First-principles data

Compound, Space group, Theory, Result, lab value
defect chalcopyrite zinc gallium telluride, "I-4, no. 82", DFT (PBEsol), crystal density 5.734 g/cc; avg. NN distance r_NN 2.635 Å; unit-cell parameter a 5.930 Å; unit-cell parameter c 11.78 Å; mean interatomic distance between gallium and its 4 nearest neighbouring atoms 2.637 Å, "density 5.67 g/cm³ (defect chalcopyrite, structure type marked uncertain), a = 5.937 Å (thiogallate)"
InAl2PAs2, "I-4m2, no. 119", DFT (PBEsol), "crystal density 4.093 g/cc; avg. NN distance r_NN 2.457 Å; unit-cell parameter a 4.059 Å; unit-cell parameter c 17.21 Å; ⟨d_NN⟩ (P site, 4-fold coordination) 2.411 Å", -
Cu-Al compound Cu3Al, "Pm-3n, no. 223", DFT (PBEsol), "crystal density 7.443 g/cc; avg. NN distance r_NN 2.366 Å; unit-cell parameter a 4.596 Å; ⟨d_NN⟩ (Cu site, 14-fold coordination) 2.671 Å", -
HgMgS2 (mercury magnesium sulfide), "R3m, no. 160", DFT (PBEsol), "crystal density 5.008 g/cc; avg. NN distance r_NN 2.474 Å; unit-cell parameter a 4.097 Å; unit-cell parameter c 19.78 Å; ⟨d_NN⟩ (Mg site, 4-fold coordination) 2.460 Å", -